DFT results

crystal & system & theory & remark & result \\
\hline
bare Mo(110) & C atom (in C4H4S; bonded to H and C, and to 3 Mo of the surface) of reacted thiophene (rearranged), coverage 0.89 per nm² & RPBE ΔSCF on r2SCAN+rVV10 geometries & not checked against measurements; other products may be lower & core-level C 1s binding-energy shift (relative to C bonded to H, C and S in gaseous thiophene, after adding the adsorbate-free surface's work function) -2.32 eV \\
monoclinic HfO$_{2}$ & (Si$_\text{Hf}$ + V$_\text{O}$) complex, charge +1, spin 1/2, on the O site with 3 Hf at a mean 2.08 Å, about C1 symmetry, nucleus: Si with 4 O at 1.67 to 1.72 Å, part of the defect, 3.33 Å from the atom with the most spin & PBEsol on HSE06 geometries & this charge is never the stable one; the isotropic part lacks core polarization & ²⁹Si isotropic hyperfine coupling constant 1.74 MHz; axial component b of the ²⁹Si hyperfine tensor (A∥ = a + 2b) -0.47 MHz \\
bare RuAl (110) substrate & surface Al atom (bonded to 6 Ru and 4 Al, and to Si of the adsorbate; 0.1 Å below the adsorbate-free surface's top heavy atom) beside reacted SiMeCl3 (split into CH3Si (on Al and Ru) and 3 × Cl (on Al and Ru)), θ = 1.00 nm⁻² & r2SCAN ΔSCF on r2SCAN+rVV10 geometries & its lab check passed, but had no case like this; other products may be lower & ΔBE(Al 2p3/2) vs. the substrate peak 0.32 eV; initial-state contribution to the Al 2p3/2 core-level shift relative to the substrate peak 0.46 eV; final-state term of ΔE$_{B}$(Al 2p3/2) relative to the substrate peak -0.14 eV \\
3L WS$_{2}$ (AbA/BcB/AbA) & stacking written from the bottom layer up, anion sites capitalized & r2SCAN+rVV10 & - & in-plane lattice constant held at the single-layer value 3.173 angstrom; potential step ΔV (upper minus lower vacuum) 0.0 mV; OOP 2D polarization (positive when pointing up) 0.000 pC/m \\
Ru (0001), bare & methoxo(methyl)bis(methylcyclopentadienyl)hafnium adsorbed, cell footprint 1.01 nm² & RPBE//r2SCAN+rVV10 & not checked against measurements; crowded by its periodic images; the adsorbed molecule has a nearly broken bond & E$_{ads}$ of the molecule (negative = bound) 1.36 eV \\
surface reaction SiH$_{4}$_ads → SiH$_{3}$_ads + H_ads on Rh(111) with 7.0 × 10¹⁴ cm⁻² of preadsorbed Cl & 1.01 nm² of surface per periodic cell & harmonic transition-state theory on RPBE//rev-vdW-DF2 & an adsorbed state may be short-lived & log10 of the backward rate constant in site⁻¹ s⁻¹ at 300 °C and unit coverages 13.1 \\
a free-standing (111) film of 3 cation layers cut from polar orthorhombic (Pca21) ZrO2 & polar axis c, 1×2 cell, with 1 × (O²⁻ added on the positive face and O²⁻ taken off on the negative face) per 92 Å² cell & r2SCAN+rVV10 & not checked against measurements & average Bader charge on the cations of cation plane 1, counting from the surface with positive polarization charge 2.64 e; average Bader charge on the cations of cation plane 2, counting from the surface with positive polarization charge 2.67 e; average Bader charge on the cations of cation plane 3, counting from the surface with positive polarization charge 2.64 e \\
otherwise H-terminated Si(001)-(2×1) & reaction SiH3CH3(g) → SiH2CH3* + H* (dissociative adsorption; SiH2CH3 goes to the Ge atom and H to the Si atom) at the two atoms of one dimer (bare Si and bare Ge), cell cross-section 2.36 nm² parallel to the surface & transition-state theory on ωB97M-V//r2SCAN+rVV10 with a CCSD(T) cluster correction & r2SCAN+rVV10 missed its lab check on barriers & log k (base 10, s⁻¹) referenced to the adsorbed state, T = 800 °C 10.0; log k (base 10, s⁻¹) referenced to the adsorbed state, T = 1000 °C 10.3 \\
WCl$_{5}$ on NH-covered TiN(111) (θ = 1 ML NH, next-layer N sites) & 1.08 intact molecules per nm² & r2SCAN+rVV10 & not checked against measurements; an idealized termination & adsorption energy (negative if bound) -1.80 eV \\
W (110), bare & reaction AlMe3 → C3H8Al* + H* (by C-H scission; AlMe3 = trimethylaluminium) at a full inhibitor layer of acetic acid (bound by AcOH → C2H3O2* + ½ H2; 7.4 per nm²), less one molecule per cell,, cell footprint 1.48 nm² & r2SCAN+rVV10 & the inhibitors move aside, over an unknown barrier & transition-state C–H distance (reacting atoms) 1.65 angstrom; transition-state H–W distance (reacting atoms) 1.84 angstrom; transition-state C–W distance (reacting atoms) 2.29 angstrom \\
InGaZnO$_{4}$ quenched into the amorphous state at 270 K ps⁻¹ & Ga atom (neighbours O at 1.79, 1.86, 1.86 and 1.89 Å; nearest metal Zn at 3.11 Å), defect-free, melt-quenched sample 2 & LAK ΔSCF on r2SCAN geometries & not checked against measurements; a learned potential made the glass & Ga 2p XPS binding energy shift vs. the mean over Ga atoms in the defect-free film 0.23 eV \\
non-crystalline In–Ga–Zn oxide with [In]:[Ga]:[Zn] = 5:1:6 & O atom (of a hydroxyl; neighbours In at 2.16 Å (which has 6 O), Zn at 2.16 Å (5 O), Zn at 2.18 Å (5 O); H at 0.966 Å; 0.97 Å from the defect) at interstitial H (charge +1; as a hydroxyl; nearest metals Zn at 2.6 Å, Zn at 2.6 Å, In at 2.6 Å, Zn at 2.8 Å and Zn at 2.8 Å), 1 eV line broadening, absolute energy scale set by the measured peak of ZnO & r2SCAN with a full core hole & not checked against measurements; a learned potential made the glass; includes a lasting rearrangement of the glass & O K-edge absorption cross section at the 1st of 2 peaks 1.09 Mb; σ$_{peak}$ (O K-edge, 2nd of 2 peaks) 0.91 Mb \\
hydroxylated α-Al$_{2}$O$_{3}$(0001) surface with 15.3 bridging OH groups per nm² & band of the O-H stretch of hydrogen-bonded OH bonded to two Al and Hf (2 modes per cell) at the reacting site after the step O-H* + HfCl4 → O-HfCl3* + HCl, cell covering 1.4 square nanometres & r2SCAN+rVV10 & the product may have lower forms & mean length of the bonds involved in the stretch 0.986 angstrom; Cartesian interatomic force constant along the bond 38.9 eV/Å²; H···O hydrogen bond distance 2.03 angstrom \\
amorphous Ga-Zn oxide (Ga:Zn = 1:2) & O atom (bonded to 1 Ga and 3 Zn; 3.15 Å from the defect) at interstitial H (charge -1; as a hydroxyl; nearest metals Zn at 2.5 Å, Zn at 2.7 Å, Zn at 2.8 Å, Ga at 2.9 Å and Ga at 3.0 Å) & HSE06 on r2SCAN geometries & such values missed their lab check; a learned potential made the glass; it may ionize in a larger cell; metals trap two of the electrons, and in HSE06 such forms are almost never as stable as charge +1; the sign means little, as η is near 1 & C_Q(¹⁷O) -1.80 MHz \\
uncharged aqueous species [Zn(NO$_{3}$)(OH)(H$_{2}$O)$_{3}$] & square pyramidal, singlet, ligand bound by 1 O; ligand, in any protonation state: nitrate & B3LYP-D4/C-PCM with 12 explicit outer waters & - & mean length of the bonds between Zn and ligand O 2.156 angstrom; mean Zn–OH bond distance 1.958 angstrom; average Zn–OH₂ bond length 2.110 angstrom; number of hydrogen bonds donated to outer-sphere water molecules 7; number of hydrogen bonds donated to the solute by outer-shell water molecules 5 \\
Al(C$_{2}$H$_{5}$)$_{2}$I adsorbate on the Al/Sc-terminated Al$_{3}$Sc(111) facet & - & rev-vdW-DF2 & this method missed its lab check; an adsorbate has partly split; some starts fell apart, so it may be short-lived & adsorption energy E$_{ads}$ (negative = bound) -2.00 eV; formation energy relative to Al(s), CH$_{4}$(g), HI(g) and H$_{2}$(g) -0.17 eV \\